[transition-state theory on CCSD(T)//PBE0-D3(BJ)] the gas-phase reaction Zn(OMe)2 + H2S → Zn(OMe)(SH) + MeOH (remark: not checked against measurements; the reactants first form a complex; the barrier from the reactants' complex may be much higher): common logarithm of the pseudo-unimolecular rate constant in s⁻¹ at 200 °C with the co-reactant at 100 Pa = 4.9, common logarithm of the pseudo-unimolecular rate constant in s⁻¹ at 300 °C with the co-reactant at 100 Pa = 4.5, common logarithm of the pseudo-unimolecular rate constant in s⁻¹ at 400 °C with the co-reactant at 100 Pa = 4.3
[transition-state theory on r²SCAN-D4//PBE0-D3(BJ)] gas-phase reaction IrCp(CO)2 + NH3 → Ir(NH2)(CO)2 + CpH (remark: not checked against measurements; the saddle lies below the separated products; the barrier from the reactants' complex may be much higher): common logarithm of the pseudo-unimolecular rate constant in s⁻¹ at 200 °C with the co-reactant at 100 Pa = -8.5, common logarithm of the pseudo-unimolecular rate constant in s⁻¹ at 300 °C with the co-reactant at 100 Pa = -6.7, common logarithm of the pseudo-unimolecular rate constant in s⁻¹ at 400 °C with the co-reactant at 100 Pa = -5.3
[transition-state theory on PBE0-D3(BJ)] gas-phase reaction ZnF2 + H2O → ZnF(OH) + HF (remark: not checked against measurements; the saddle lies below the separated products; the reactants first form a complex; the barrier from the reactants' complex may be much higher): common logarithm of the pseudo-unimolecular rate constant in s⁻¹ at 200 °C with the co-reactant at 100 Pa = 4.9, common logarithm of the pseudo-unimolecular rate constant in s⁻¹ at 300 °C with the co-reactant at 100 Pa = 5.2, common logarithm of the pseudo-unimolecular rate constant in s⁻¹ at 400 °C with the co-reactant at 100 Pa = 5.0
[transition-state theory on ωB97M(2)//PBE0-D3(BJ)] gas-phase reaction TaMe5 + H2O → TaMe4(OH) + CH4 (remark: not checked against measurements; the barrier from the reactants' complex may be much higher): common logarithm of the pseudo-unimolecular rate constant in s⁻¹ at 200 °C with the co-reactant at 100 Pa = 1.0, common logarithm of the pseudo-unimolecular rate constant in s⁻¹ at 300 °C with the co-reactant at 100 Pa = 1.2, common logarithm of the pseudo-unimolecular rate constant in s⁻¹ at 400 °C with the co-reactant at 100 Pa = 1.4
[transition-state theory on ωB97M(2)//PBE0-D3(BJ)] gas-phase reaction Te(NMe2)2 + NH3 → Te(NH2)(NMe2) + HNMe2 (remark: not checked against measurements; the barrier from the reactants' complex may be much higher): common logarithm of the pseudo-unimolecular rate constant in s⁻¹ at 200 °C with the co-reactant at 100 Pa = -6.8, common logarithm of the pseudo-unimolecular rate constant in s⁻¹ at 300 °C with the co-reactant at 100 Pa = -5.2, common logarithm of the pseudo-unimolecular rate constant in s⁻¹ at 400 °C with the co-reactant at 100 Pa = -4.0
[transition-state theory on CCSD(T)//PBE0-D3(BJ)] the gas-phase reaction WO2Cl2 + H2 → WO2HCl + HCl (remark: not checked against measurements): common logarithm of the pseudo-unimolecular rate constant in s⁻¹ at 200 °C with the co-reactant at 100 Pa = -12.6, common logarithm of the pseudo-unimolecular rate constant in s⁻¹ at 300 °C with the co-reactant at 100 Pa = -9.7, common logarithm of the pseudo-unimolecular rate constant in s⁻¹ at 400 °C with the co-reactant at 100 Pa = -7.7
[transition-state theory on PBE0-D3(BJ)//ωB97M-V] gas-phase reaction Mo(NMe2)4 + HF → MoF(NMe2)3 + HNMe2 (remark: not checked against measurements; the saddle lies below the separated products; the reactants first form a complex; a lower saddle may have been missed; the barrier from the reactants' complex may be much higher; at the collision or kT/h limit): common logarithm of the pseudo-unimolecular rate constant in s⁻¹ at 200 °C with the co-reactant at 100 Pa = 6.9
[transition-state theory on ωB97M-V//PBE0-D3(BJ)] the gas-phase reaction GaBr3 + H2S → GaBr2(SH) + HBr (remark: not checked against measurements; the saddle lies below the separated products; the barrier from the reactants' complex may be much higher): common logarithm of the pseudo-unimolecular rate constant in s⁻¹ at 200 °C with the co-reactant at 100 Pa = -0.6, common logarithm of the pseudo-unimolecular rate constant in s⁻¹ at 300 °C with the co-reactant at 100 Pa = 0.0, common logarithm of the pseudo-unimolecular rate constant in s⁻¹ at 400 °C with the co-reactant at 100 Pa = 0.4
[transition-state theory on ωB97M-V//PBE0-D3(BJ)] the gas-phase reaction CoCl2 + SiH4 → CoHCl + SiH3Cl (remark: not checked against measurements; oxidative addition wasn't searched): common logarithm of the pseudo-unimolecular rate constant in s⁻¹ at 200 °C with the co-reactant at 100 Pa = -4.3, common logarithm of the pseudo-unimolecular rate constant in s⁻¹ at 300 °C with the co-reactant at 100 Pa = -2.8, common logarithm of the pseudo-unimolecular rate constant in s⁻¹ at 400 °C with the co-reactant at 100 Pa = -1.8
[transition-state theory on PBE0-D3(BJ)] the gas-phase reaction SnMe(NMe2)3 + HF → SnMeF(NMe2)2 + HNMe2 (remark: not checked against measurements; the reactants first form a complex; the barrier from the reactants' complex may be much higher; at the collision or kT/h limit): common logarithm of the pseudo-unimolecular rate constant in s⁻¹ at 400 °C with the co-reactant at 100 Pa = 6.9
[transition-state theory on r²SCAN-D4//PBE0-D3(BJ)] gas-phase reaction InEt2(hmds) + HF → InEtF(hmds) + C2H6, hmds: bis(trimethylsilyl)amido (remark: not checked against measurements; the barrier from the reactants' complex may be much higher): common logarithm of the pseudo-unimolecular rate constant in s⁻¹ at 200 °C with the co-reactant at 100 Pa = 2.5, common logarithm of the pseudo-unimolecular rate constant in s⁻¹ at 300 °C with the co-reactant at 100 Pa = 2.5, common logarithm of the pseudo-unimolecular rate constant in s⁻¹ at 400 °C with the co-reactant at 100 Pa = 2.5
[transition-state theory on r²SCAN-D4//PBE0-D3(BJ)] the gas-phase reaction PdCp(allyl) + NH3 → Pd(allyl)(NH2) + CpH (remark: not checked against measurements; the saddle lies below the separated products; the barrier from the reactants' complex may be much higher): common logarithm of the pseudo-unimolecular rate constant in s⁻¹ at 200 °C with the co-reactant at 100 Pa = -5.3, common logarithm of the pseudo-unimolecular rate constant in s⁻¹ at 300 °C with the co-reactant at 100 Pa = -3.8, common logarithm of the pseudo-unimolecular rate constant in s⁻¹ at 400 °C with the co-reactant at 100 Pa = -2.9
[transition-state theory on PBE0-D3(BJ)] the gas-phase reaction Si2Cl6 + HF → Si(SiCl3)FCl2 + HCl (remark: not checked against measurements; the barrier from the reactants' complex may be much higher): common logarithm of the pseudo-unimolecular rate constant in s⁻¹ at 200 °C with the co-reactant at 100 Pa = -7.5, common logarithm of the pseudo-unimolecular rate constant in s⁻¹ at 300 °C with the co-reactant at 100 Pa = -5.6, common logarithm of the pseudo-unimolecular rate constant in s⁻¹ at 400 °C with the co-reactant at 100 Pa = -4.3
[transition-state theory on ωB97M(2)//PBE0-D3(BJ)] gas-phase reaction Zr(NEt2)4 + NH3 → Zr(NH2)(NEt2)3 + HNEt2 (remark: not checked against measurements; the barrier from the reactants' complex may be much higher): common logarithm of the pseudo-unimolecular rate constant in s⁻¹ at 200 °C with the co-reactant at 100 Pa = -1.5, common logarithm of the pseudo-unimolecular rate constant in s⁻¹ at 300 °C with the co-reactant at 100 Pa = -0.9, common logarithm of the pseudo-unimolecular rate constant in s⁻¹ at 400 °C with the co-reactant at 100 Pa = -0.5
[transition-state theory on r²SCAN-D4//PBE0-D3(BJ)] gas-phase reaction Sn(NEt2)4 + H2O → Sn(NEt2)3(OH) + HNEt2 (remark: not checked against measurements; the barrier from the reactants' complex may be much higher): common logarithm of the pseudo-unimolecular rate constant in s⁻¹ at 200 °C with the co-reactant at 100 Pa = 2.9, common logarithm of the pseudo-unimolecular rate constant in s⁻¹ at 300 °C with the co-reactant at 100 Pa = 2.8, common logarithm of the pseudo-unimolecular rate constant in s⁻¹ at 400 °C with the co-reactant at 100 Pa = 2.7
[transition-state theory on ωB97M-V//PBE0-D3(BJ)] the gas-phase reaction MoCpMe(CO)3 + NH3 → MoCp(NH2)(CO)3 + CH4 (remark: not checked against measurements; the barrier from the reactants' complex may be much higher): common logarithm of the pseudo-unimolecular rate constant in s⁻¹ at 200 °C with the co-reactant at 100 Pa = -23.0, common logarithm of the pseudo-unimolecular rate constant in s⁻¹ at 300 °C with the co-reactant at 100 Pa = -18.4, common logarithm of the pseudo-unimolecular rate constant in s⁻¹ at 400 °C with the co-reactant at 100 Pa = -15.2